DFT results

H-covered Si(110) surface, apart from the reacting sites, reaction SiHCl3(g) → SiHCl2* + Cl* (dissociative adsorption) at two bonded surface atoms (bare Si and bare Si), A = 1.25 nm² per surface cell
functional: transition-state theory on HSE06-D3(BJ)//r2SCAN+rVV10
remark: r2SCAN+rVV10 missed its lab check on barriers
log10 of the rate of crossing the barrier in s⁻¹ (from the gas at 1 Torr, per free site, 400 °C): 3.0
log10 of the rate of crossing the barrier in s⁻¹ (from the gas at 1 Torr, per free site, 600 °C): 2.6
log10 of the rate of crossing the barrier in s⁻¹ (from the gas at 1 Torr, per free site, 800 °C): 2.4
log10 of the rate of crossing the barrier in s⁻¹ (from the gas at 1 Torr, per free site, 1000 °C): 2.3
log10 of the rate constant of crossing the barrier in s⁻¹ (from the adsorbed state, 400 °C): 10.4
log10 of the rate constant of crossing the barrier in s⁻¹ (from the adsorbed state, 600 °C): 10.7